DFT results

largely disordered CdRh on amorphous HfO2 with 7 O/nm² between them
functional: r2SCAN with HSE06 band edges
remark: a learned potential made the glass; doubtful
Φ_Bp: 2.235 eV